Relaxed structures from a DFT study of Si on Hf's site near the interface of orthorhombic Hf0.5Zr0.5O2(100) on amorphous SiO2

They can include metastable forms and reference structures, such as a clean host or a free molecule. Learned potentials proposed many of the starting structures, and made any amorphous part.

A periodic cell (Hf24O174Si38Zr25, charge -1, net moment 1 μB), relaxed in r2SCAN:
261
Lattice="11.3069 0 0 0.0483 11.343 0 0 0 25.8547" pbc="T T T"
O 11.195 10.235 0.008
O 6.738 1.038 0.125
O 2.872 5.992 0.114
O 4.937 7.634 0.205
O 7.261 8.821 0.234
O 9.315 1.859 0.273
O 0.351 6.766 0.281
O 4.88 4.098 0.351
O 2.446 10.907 0.369
Zr 9.119 4.098 0.924
Zr 2.41 1.812 0.957
Hf 1.098 4.97 0.961
Hf 3.556 9.296 1.081
Zr 11.296 8.577 1.179
Hf 5.901 2.757 1.319
Zr 4.637 5.814 1.267
Zr 6.838 10.674 1.265
Hf 10.468 0.576 1.419
Hf 8.224 7.371 1.378
O 8.803 10.709 1.71
O 4.251 1.569 1.756
O 10.923 3.662 1.801
O 6.592 6.165 1.811
O 1.864 8.414 1.86
O 0.94 1.05 2.442
O 7.681 3.287 2.379
O 2.02 3.369 2.432
O 5.321 10.05 2.394
O 8.892 5.579 2.547
O 9.909 7.893 2.538
O 3.169 5.546 2.606
O 4.16 7.875 2.636
O 6.484 0.989 2.701
O 11.037 10.204 2.667
O 5.273 4.013 2.948
O 0.689 6.096 2.894
O 7.483 8.643 2.936
O 3.016 10.682 2.999
O 9.789 1.59 3.074
Zr 4.612 0.481 3.613
Zr 0.257 2.818 3.61
Zr 7.057 5.083 3.619
Zr 2.426 7.298 3.611
Zr 9.273 9.657 3.713
Hf 5.65 8.555 3.949
Hf 7.95 1.78 3.982
Hf 3.419 4.047 3.99
Hf 10.301 6.265 3.998
Hf 1.262 10.85 3.973
O 3.496 1.954 4.43
O 5.815 6.495 4.419
O 10.328 4.205 4.471
O 1.24 8.761 4.464
O 8.087 11.063 4.49
O 0.507 1.247 5.017
O 7.287 3.511 4.988
O 9.568 8.052 5.033
O 5.06 10.302 5.023
O 2.751 5.775 5.086
O 1.679 3.52 5.205
O 8.467 5.785 5.182
O 3.935 8.047 5.232
O 6.164 1.25 5.265
O 10.717 10.343 5.252
O 6.964 8.773 5.634
O 9.171 1.966 5.704
O 4.678 4.214 5.667
O 0.196 6.485 5.673
O 2.476 11.043 5.692
Zr 2.317 1.772 6.288
Zr 9.098 4.034 6.274
Zr 4.567 6.307 6.264
Zr 0.084 8.589 6.257
Zr 6.854 10.861 6.268
Hf 10.367 0.599 6.602
Hf 5.836 2.825 6.616
Hf 1.368 5.093 6.648
Hf 8.115 7.384 6.569
Hf 3.65 9.65 6.611
O 6.427 6.194 7.049
O 10.944 3.946 7.125
O 1.931 8.516 7.094
O 8.688 10.791 7.148
O 4.141 1.662 7.168
O 0.841 1.08 7.592
O 7.599 3.377 7.598
O 9.902 7.904 7.612
O 3.147 5.624 7.673
O 5.424 10.183 7.667
O 8.777 5.639 7.818
O 4.286 7.932 7.822
O 11.047 10.178 7.816
O 6.542 1.099 7.881
O 1.975 3.36 7.91
O 0.74 6.247 8.298
O 7.524 8.518 8.264
O 9.772 1.741 8.357
O 5.232 3.907 8.36
O 3.066 10.736 8.36
Zr 0.183 2.844 8.928
Zr 6.928 5.145 8.875
Zr 2.511 7.395 8.871
Zr 9.236 9.683 8.868
Zr 4.793 0.565 8.998
Hf 10.213 6.392 9.147
Hf 1.228 10.803 9.15
Hf 7.905 1.855 9.303
Hf 5.692 8.63 9.252
Hf 3.461 3.996 9.388
O 1.227 8.741 9.647
O 5.729 6.578 9.661
O 10.351 4.36 9.785
O 3.523 1.919 9.927
O 8.458 11.235 9.979
O 0.597 1.189 10.112
O 7.444 3.639 10.175
O 2.635 5.819 10.248
O 9.612 8.117 10.223
O 5.051 10.303 10.31
O 8.4 5.958 10.383
O 10.774 10.321 10.371
O 6.258 1.153 10.454
O 3.87 8.111 10.497
O 1.607 3.507 10.645
O 7.143 8.955 10.794
O 4.573 4.381 10.992
O 11.307 6.534 10.993
O 9.228 2.199 11.09
O 2.33 10.89 11.103
Zr 9.027 4.211 11.374
Zr 4.462 6.307 11.434
Zr 0.14 8.626 11.447
Zr 2.207 1.573 11.494
Hf 10.002 0.401 11.628
Zr 6.798 10.864 11.606
Hf 1.242 5.273 11.837
Hf 8.248 7.518 11.79
O 6.364 6.529 12.191
Hf 3.438 9.507 12.221
O 1.855 8.302 12.28
O 10.851 4.02 12.468
O 0.28 1.487 12.632
O 8.421 11.294 12.606
O 3.003 5.874 12.888
O 9.884 8.061 12.929
O 10.862 10.281 12.925
O 8.547 5.584 13.003
O 5.189 10.648 13.044
O 3.436 1.233 13.051
O 4.61 7.947 13.174
Si 5.95 3.259 13.339
O 1.848 3.385 13.334
O 7.282 8.563 13.334
O 6.019 1.632 13.443
Si 0.246 2.905 13.379
Si 6.113 7.502 13.53
O 0.735 6.01 13.707
Si 4.733 0.674 13.828
O 4.471 3.69 13.886
Si 10.296 9.222 14.021
O 2.723 9.982 14.084
O 7.087 3.874 14.344
Si 2.193 6.257 14.311
Si 7.75 5.359 14.417
Si 3 3.645 14.532
O 6.548 6.455 14.722
O 10.979 2.796 14.844
O 0.314 8.803 14.828
Si 1.898 9.068 15.111
O 2.538 7.574 15.156
O 9.169 9.517 15.151
O 2.658 5.023 15.275
O 4.643 0.728 15.474
O 2.786 2.467 15.611
O 8.786 5.378 15.636
O 0.414 0.425 15.92
Si 11.059 1.868 16.156
Si 4.047 1.897 16.448
O 9.52 1.635 16.587
O 5.044 3.19 16.626
O 1.822 9.693 16.635
Si 9.262 9.071 16.716
O 9.725 7.526 16.814
Si 9.53 5.94 16.941
Si 0.606 10.649 17.104
O 10.891 5.107 17.19
O 0.555 2.701 17.282
O 7.521 3.12 17.37
O 10.461 9.945 17.375
O 7.815 9.25 17.482
Si 6.06 3.61 17.815
Si 8.727 2.198 17.87
O 3.647 1.45 17.957
Si 11.129 3.831 18.171
O 6.146 5.188 18.215
O 8.715 5.601 18.279
O 0.876 0.103 18.485
O 8.124 0.94 18.669
O 9.775 3.1 18.731
Si 7.098 8.968 18.937
O 5.589 2.767 19.113
Si 7.369 5.849 19.094
O 5.479 9.092 19.202
O 7.339 7.432 19.328
Si 4.27 1.876 19.407
O 0.741 4.26 19.402
O 1.293 6.877 19.669
O 0.626 9.391 19.938
Si 0.373 10.974 19.932
Si 8.497 0.091 19.988
O 7.803 10.001 19.967
O 10.12 11.244 20.094
O 4.734 0.543 20.167
Si 1.194 5.427 20.391
O 3.103 8.69 20.425
O 3.316 2.68 20.456
O 7.483 5.11 20.516
Si 1.549 8.233 20.528
Si 4.706 8.784 20.619
O 2.662 5.133 20.969
O 1.054 0.409 21.127
O 8.047 0.964 21.244
O 5.099 4.38 21.259
O 5.242 7.433 21.342
Si 3.586 3.933 21.486
Si 4.719 0.154 21.743
O 0.182 5.531 21.652
O 5.066 9.923 21.718
Si 6.595 4.63 21.771
O 0.991 7.984 22.035
O 7.229 3.264 22.326
O 3.301 0.432 22.402
Si 7.281 1.664 22.444
Si 1.723 0.647 22.565
O 5.805 1.024 22.561
Si 0.431 6.654 22.804
O 6.504 5.778 22.908
Si 5.473 7.032 22.902
O 1.413 2.131 23.136
O 3.38 3.695 23.075
O 4.078 6.702 23.622
O 10.382 6.772 23.662
O 6.168 8.245 23.736
O 1.247 10.908 23.659
O 8.145 1.365 23.779
O 1.613 6.262 23.808
Si 2.508 2.841 24.15
Si 2.821 6.962 24.648
O 3.309 1.711 24.959
O 2.658 8.487 25.15
Si 7.943 1.877 25.275
Si 10.191 6.426 25.254
Si 5.871 8.673 25.25
Si 1.146 11.074 25.251
O 1.866 3.564 25.498
O 10.694 4.785 25.502
O 7.445 3.381 25.6
O 5.202 10.098 25.633
O 0.588 1.199 25.763
O 8.641 5.876 25.785
O 9.683 7.967 25.845

A periodic cell (Hf24O174Si38Zr25), relaxed in r2SCAN:
261
Lattice="11.3069 0 0 0.0483 11.343 0 0 0 25.8547" pbc="T T T"
O 9.704 7.969 0.002
O 11.218 10.255 0.022
O 6.766 1.037 0.137
O 2.875 5.996 0.164
O 4.948 7.64 0.207
O 7.277 8.805 0.239
O 9.337 1.86 0.277
O 0.354 6.75 0.312
O 4.883 4.084 0.425
O 2.48 10.916 0.365
Zr 2.462 1.83 0.935
Zr 9.149 4.093 0.95
Hf 1.108 4.95 0.955
Hf 3.579 9.297 1.078
Zr 11.333 8.585 1.169
Zr 4.668 5.837 1.274
Zr 6.878 10.669 1.26
Hf 10.505 0.589 1.429
Hf 5.945 2.751 1.361
Hf 8.261 7.372 1.397
O 8.843 10.702 1.721
O 4.291 1.552 1.759
O 10.953 3.648 1.828
O 6.623 6.158 1.855
O 1.893 8.413 1.887
O 7.737 3.291 2.439
O 2.073 3.386 2.443
O 5.375 10.054 2.409
O 0.99 1.059 2.451
O 9.964 7.892 2.547
O 8.94 5.58 2.574
O 4.208 7.884 2.635
O 6.536 0.99 2.713
O 3.284 5.549 2.678
O 11.084 10.208 2.672
O 0.757 6.073 2.923
O 5.349 3.948 3.038
O 7.534 8.639 2.953
O 3.064 10.671 3.006
O 9.833 1.583 3.1
Zr 4.659 0.48 3.608
Zr 0.319 2.812 3.621
Zr 7.111 5.074 3.65
Zr 2.478 7.301 3.614
Zr 9.323 9.662 3.709
Hf 7.993 1.79 4.008
Hf 3.488 4.029 4.023
Hf 10.365 6.26 4.009
Hf 5.696 8.562 3.954
Hf 1.309 10.853 3.968
O 3.524 1.933 4.441
O 10.386 4.197 4.515
O 5.868 6.491 4.463
O 1.294 8.765 4.487
O 8.132 11.07 4.501
O 0.556 1.245 5.028
O 9.633 8.051 5.037
O 5.116 10.311 5.04
O 7.349 3.526 5.094
O 2.818 5.778 5.126
O 8.53 5.774 5.197
O 3.974 8.059 5.218
O 6.198 1.283 5.27
O 1.744 3.513 5.25
O 10.763 10.345 5.253
O 7.008 8.766 5.642
O 9.202 1.963 5.734
O 4.72 4.192 5.744
O 0.26 6.489 5.704
O 2.527 11.041 5.703
Zr 2.379 1.751 6.297
Zr 9.17 4.028 6.306
Zr 4.623 6.321 6.252
Zr 0.139 8.612 6.265
Zr 6.917 10.878 6.256
Hf 8.198 7.386 6.548
Hf 10.418 0.584 6.617
Hf 3.713 9.655 6.611
Hf 5.922 2.824 6.672
Hf 1.448 5.105 6.653
O 11.035 3.974 7.14
O 6.49 6.136 7.088
O 2.001 8.519 7.122
O 4.208 1.694 7.208
O 8.734 10.736 7.154
O 0.893 1.099 7.59
O 9.97 7.911 7.608
O 3.238 5.61 7.713
O 5.495 10.193 7.695
O 6.636 1.109 7.833
O 7.671 3.425 7.812
O 8.868 5.656 7.804
O 4.39 7.928 7.773
O 11.087 10.185 7.838
O 2.067 3.374 7.988
O 7.564 8.418 8.247
O 9.82 1.821 8.284
O 0.851 6.225 8.34
O 3.123 10.745 8.366
O 5.312 3.9 8.53
Zr 0.185 2.857 8.912
Zr 6.974 5.242 8.868
Zr 2.605 7.4 8.856
Zr 9.208 9.656 8.918
Zr 4.869 0.562 8.995
Hf 10.317 6.409 9.117
Hf 1.275 10.762 9.158
Hf 7.972 1.875 9.345
Hf 5.74 8.678 9.251
Hf 3.482 3.989 9.377
O 5.748 6.565 9.701
O 1.293 8.708 9.669
O 10.382 4.404 9.788
O 8.653 0.041 9.875
O 3.615 1.97 9.99
O 0.594 1.191 10.076
O 9.744 8.072 10.197
O 6.363 1.131 10.322
O 2.831 5.761 10.33
O 8.441 5.969 10.338
O 3.923 8.122 10.346
O 5.141 10.323 10.351
O 10.837 10.274 10.424
O 7.41 9.162 10.598
O 1.633 3.543 10.678
O 7.182 3.695 10.841
O 9.323 2.335 10.964
O 0.149 6.535 11.041
O 2.294 10.93 11.086
Zr 2.163 1.606 11.444
O 4.777 4.342 11.38
Zr 9.153 4.324 11.423
Zr 4.442 6.577 11.489
Zr 0.293 8.653 11.509
Hf 10.061 0.454 11.561
Hf 8.34 7.653 11.683
Zr 6.78 10.919 11.756
Hf 1.335 5.266 11.919
Si 6.033 3.571 12.104
O 6.382 6.889 12.101
O 2.001 8.562 12.378
O 8.4 0.194 12.541
O 0.266 1.556 12.558
O 5.92 2.013 12.625
O 10.844 4.085 12.571
Hf 3.391 10.036 12.668
O 8.641 5.857 12.929
O 3.099 5.976 12.95
O 9.891 8.209 12.881
O 3.263 0.935 13.002
O 10.882 10.418 12.981
O 4.618 8.295 13.118
O 7.257 8.99 13.108
O 5.307 11.065 13.159
Si 0.188 2.889 13.431
O 1.763 3.381 13.434
O 6.716 4.33 13.408
Si 6.146 7.894 13.424
Si 4.751 1.365 13.676
O 0.828 6.014 13.763
O 4.252 3.066 13.894
Si 10.29 9.335 14.028
Si 7.559 5.538 14.12
Si 2.28 6.24 14.393
O 2.647 10.083 14.473
Si 2.918 3.497 14.645
O 6.594 6.813 14.57
O 10.851 2.625 14.836
O 0.27 8.777 14.825
O 9.125 9.605 15.126
O 4.854 1.079 15.333
O 2.794 4.97 15.274
O 2.538 7.557 15.265
Si 1.802 9.008 15.311
O 8.363 5.17 15.475
O 2.631 2.384 15.785
O 0.208 0.274 16.009
Si 10.889 1.745 16.192
Si 4.058 1.953 16.459
O 9.443 7.397 16.453
O 9.332 1.575 16.582
Si 9.1 8.975 16.639
O 4.823 3.387 16.715
Si 9.23 5.818 16.7
O 1.619 9.527 16.849
O 10.592 4.963 16.911
Si 0.401 10.522 17.219
O 0.358 2.634 17.295
O 7.346 3.135 17.273
O 7.665 9.146 17.426
O 10.293 9.731 17.449
Si 8.527 2.203 17.831
Si 5.942 3.702 17.827
O 3.798 1.334 17.942
Si 10.9 3.838 18.059
O 8.561 5.637 18.146
O 6.033 5.267 18.243
O 0.677 0.049 18.543
O 7.933 0.972 18.674
O 9.563 3.129 18.678
Si 6.992 8.942 18.919
O 5.587 2.82 19.135
Si 7.297 5.874 19.092
O 0.486 4.419 19.245
O 5.375 9.052 19.191
Si 4.328 1.845 19.404
O 7.298 7.441 19.403
O 1.186 6.938 19.677
O 7.687 10.008 19.908
Si 8.329 0.115 19.979
Si 0.2 10.99 20.018
O 0.464 9.413 20.106
O 9.951 11.29 20.124
O 4.847 0.57 20.221
Si 1.062 5.452 20.316
O 3.305 2.632 20.404
O 3.003 8.742 20.411
O 7.445 5.072 20.481
Si 1.464 8.262 20.574
Si 4.607 8.787 20.619
O 2.531 5.049 20.815
O 0.887 0.476 21.17
O 4.999 4.468 21.192
O 7.861 0.945 21.253
O 5.123 7.433 21.348
Si 3.511 3.926 21.395
O 0.138 5.519 21.65
Si 6.504 4.635 21.721
O 4.981 9.908 21.731
Si 4.682 0.147 21.78
O 1.016 7.943 22.101
O 3.217 0.454 22.313
O 7.053 3.25 22.314
Si 7.166 1.661 22.481
Si 1.653 0.672 22.561
O 5.724 0.965 22.706
Si 0.428 6.606 22.824
O 6.457 5.784 22.862
Si 5.424 7.035 22.893
O 3.321 3.705 22.998
O 1.362 2.144 23.165
O 4.056 6.692 23.661
O 10.38 6.741 23.684
O 6.15 8.237 23.727
O 1.244 10.914 23.668
O 8.126 1.433 23.77
O 1.597 6.202 23.85
Si 2.499 2.858 24.117
Si 2.797 6.943 24.675
O 3.321 1.735 24.925
O 2.628 8.47 25.181
Si 5.89 8.669 25.244
Si 7.959 1.891 25.284
Si 10.201 6.417 25.273
Si 1.17 11.087 25.256
O 1.889 3.578 25.488
O 10.705 4.768 25.523
O 5.226 10.094 25.641
O 7.458 3.387 25.66
O 0.623 1.213 25.782
O 8.659 5.871 25.818

A periodic cell (Hf24O174Si38Zr25), relaxed in r2SCAN:
261
Lattice="11.3069 0 0 0.0483 11.343 0 0 0 25.8547" pbc="T T T"
O 9.675 7.948 -0.003
O 11.191 10.226 0.019
O 2.857 5.976 0.135
O 6.733 1.018 0.151
O 4.924 7.622 0.217
O 7.25 8.796 0.247
O 9.308 1.841 0.291
O 0.336 6.738 0.3
O 4.86 4.067 0.394
O 2.444 10.892 0.374
Zr 2.418 1.797 0.949
Zr 9.117 4.075 0.937
Hf 1.086 4.94 0.956
Hf 3.545 9.273 1.082
Zr 11.292 8.56 1.175
Hf 5.902 2.731 1.347
Zr 4.631 5.803 1.27
Zr 6.835 10.649 1.276
Hf 10.469 0.558 1.427
Hf 8.222 7.349 1.387
O 8.801 10.685 1.73
O 4.25 1.538 1.774
O 10.923 3.639 1.819
O 6.588 6.136 1.831
O 1.855 8.397 1.883
O 0.943 1.028 2.45
O 7.688 3.265 2.408
O 5.329 10.03 2.421
O 2.027 3.348 2.453
O 9.912 7.872 2.545
O 3.199 5.524 2.638
O 8.897 5.557 2.564
O 6.487 0.966 2.726
O 4.16 7.861 2.652
O 11.038 10.18 2.68
O 0.702 6.072 2.918
O 5.285 3.96 3
O 7.485 8.614 2.956
O 3.019 10.657 3.018
O 9.792 1.567 3.093
Zr 4.614 0.453 3.62
Zr 0.264 2.789 3.617
Zr 7.061 5.054 3.631
Zr 2.428 7.275 3.615
Zr 9.27 9.634 3.717
Hf 7.953 1.761 3.998
Hf 3.429 4.015 4.005
Hf 10.308 6.244 4.001
Hf 5.65 8.535 3.967
Hf 1.261 10.822 3.974
O 5.816 6.468 4.445
O 3.496 1.917 4.459
O 10.346 4.184 4.499
O 1.252 8.738 4.494
O 8.089 11.044 4.52
O 0.513 1.214 5.024
O 7.295 3.49 5.024
O 9.583 8.027 5.04
O 2.758 5.75 5.101
O 5.061 10.284 5.057
O 1.692 3.484 5.24
O 8.472 5.755 5.188
O 6.159 1.242 5.297
O 3.945 8.025 5.26
O 10.713 10.319 5.265
O 6.971 8.753 5.647
O 9.171 1.943 5.722
O 4.674 4.183 5.72
O 0.2 6.468 5.705
O 2.476 11.006 5.718
Zr 2.325 1.718 6.288
Zr 9.101 4.009 6.283
Zr 4.583 6.279 6.266
Zr 0.096 8.583 6.275
Zr 6.855 10.842 6.279
Hf 10.36 0.563 6.61
Hf 1.372 5.081 6.628
Hf 8.137 7.356 6.557
Hf 3.656 9.62 6.642
Hf 5.844 2.798 6.65
O 10.962 3.939 7.141
O 6.432 6.153 7.074
O 1.951 8.48 7.141
O 4.134 1.683 7.235
O 8.675 10.751 7.188
O 0.828 1.068 7.594
O 7.584 3.382 7.647
O 9.918 7.882 7.615
O 3.159 5.575 7.685
O 5.444 10.148 7.72
O 8.813 5.616 7.811
O 11.033 10.156 7.837
O 6.542 1.087 7.899
O 1.975 3.334 7.949
O 4.302 7.893 7.859
O 9.749 1.769 8.332
O 0.814 6.199 8.343
O 7.523 8.423 8.251
O 3.082 10.742 8.379
O 5.232 3.902 8.502
Zr 0.105 2.83 8.936
Zr 6.965 5.162 8.89
Zr 2.55 7.346 8.916
Zr 9.17 9.655 8.921
Zr 4.816 0.537 9.041
Hf 10.268 6.387 9.12
Hf 1.22 10.784 9.134
Hf 7.893 1.881 9.342
Hf 3.379 3.923 9.268
Hf 5.705 8.597 9.27
O 5.722 6.524 9.741
O 1.293 8.733 9.661
O 10.361 4.39 9.797
O 3.576 1.959 9.98
O 8.554 11.305 9.993
O 0.569 1.178 10.098
O 9.731 8.081 10.21
O 7.435 3.67 10.251
O 2.907 5.667 10.333
O 6.282 1.111 10.443
O 8.435 5.999 10.359
O 5.08 10.242 10.389
O 10.802 10.295 10.393
O 3.886 8.091 10.524
O 7.363 9.058 10.619
O 1.618 3.516 10.672
O 9.309 2.268 11.03
O 0.16 6.545 10.956
O 2.341 10.926 11.077
Zr 9.05 4.264 11.38
Zr 2.163 1.592 11.484
Zr 0.217 8.643 11.467
Hf 10.038 0.447 11.594
Zr 4.518 6.405 11.573
O 5.011 4.34 11.728
Hf 8.351 7.592 11.724
Zr 6.877 10.832 11.663
Hf 1.289 5.272 11.902
O 6.452 6.779 12.174
Hf 3.472 9.64 12.237
O 1.933 8.391 12.302
O 10.84 4.08 12.501
O 8.391 0.136 12.615
O 0.284 1.554 12.61
O 9.901 8.171 12.914
O 10.881 10.382 12.936
O 8.67 5.78 12.953
O 3.018 5.941 12.977
O 5.225 10.872 13.041
O 3.317 1.321 13.071
O 5.808 2.02 13.116
Si 5.497 3.617 13.095
O 7.253 8.942 13.126
O 4.647 8.071 13.163
Si 0.184 2.932 13.416
O 1.749 3.483 13.465
Si 6.201 7.799 13.476
Si 4.736 0.937 13.734
O 0.712 6.147 13.675
O 6.844 4.255 13.756
Si 10.317 9.326 14.026
O 2.755 10.082 14.089
O 4.295 3.807 14.154
Si 7.709 5.534 14.256
Si 2.141 6.354 14.364
Si 2.814 3.735 14.73
O 6.727 6.808 14.665
O 10.828 2.735 14.83
O 0.341 8.879 14.806
Si 1.921 9.165 15.108
O 9.167 9.578 15.143
O 2.567 7.673 15.153
O 4.733 1 15.378
O 2.433 5.131 15.409
O 8.586 5.231 15.568
O 2.668 2.509 15.755
O 0.263 0.38 15.93
Si 10.91 1.824 16.162
Si 4.036 2 16.469
O 9.373 1.611 16.597
O 9.601 7.448 16.592
O 1.834 9.762 16.633
O 4.913 3.36 16.723
Si 9.23 9.021 16.683
Si 9.387 5.874 16.826
O 10.75 5.043 17.07
Si 0.554 10.623 17.118
O 0.417 2.66 17.276
O 7.413 3.162 17.343
O 10.469 9.802 17.389
O 7.806 9.2 17.492
O 3.723 1.413 17.95
Si 8.598 2.221 17.872
Si 5.992 3.694 17.874
Si 11.009 3.83 18.128
O 8.635 5.639 18.22
O 6.088 5.261 18.289
O 0.822 0.084 18.49
O 7.993 0.982 18.695
O 9.655 3.126 18.717
Si 7.079 8.96 18.957
Si 7.352 5.879 19.136
O 5.587 2.801 19.158
O 5.453 9.05 19.196
O 0.632 4.31 19.331
Si 4.295 1.862 19.416
O 7.369 7.452 19.427
O 1.237 6.891 19.668
Si 0.308 10.98 19.942
Si 8.428 0.121 19.988
O 0.565 9.4 19.996
O 7.744 10.03 19.967
O 10.053 11.273 20.034
O 4.777 0.542 20.182
O 3.308 2.651 20.448
Si 1.133 5.426 20.358
O 3.062 8.688 20.409
O 7.483 5.087 20.53
Si 1.509 8.235 20.54
Si 4.666 8.764 20.612
O 2.601 5.09 20.911
O 0.971 0.427 21.141
O 8.019 0.969 21.272
O 5.056 4.415 21.252
O 5.189 7.415 21.347
Si 3.551 3.925 21.459
O 0.153 5.515 21.647
O 5.024 9.899 21.716
Si 4.7 0.134 21.751
Si 6.557 4.624 21.772
O 0.989 7.958 22.057
O 7.149 3.249 22.347
O 3.262 0.424 22.362
Si 7.237 1.652 22.47
Si 1.687 0.64 22.558
O 5.778 0.976 22.609
Si 0.416 6.625 22.807
O 6.479 5.774 22.91
Si 5.442 7.023 22.904
O 3.346 3.69 23.054
O 1.386 2.117 23.152
O 4.056 6.689 23.643
O 10.369 6.743 23.672
O 6.143 8.235 23.74
O 1.239 10.895 23.664
O 8.124 1.368 23.795
O 1.59 6.228 23.825
Si 2.496 2.83 24.14
Si 2.795 6.939 24.66
O 3.305 1.704 24.953
O 2.628 8.462 25.175
Si 7.933 1.861 25.294
Si 10.18 6.403 25.261
Si 5.862 8.657 25.256
Si 1.142 11.062 25.253
O 1.862 3.549 25.501
O 10.685 4.757 25.514
O 7.432 3.363 25.637
O 5.196 10.08 25.654
O 0.587 1.186 25.775
O 8.635 5.853 25.802
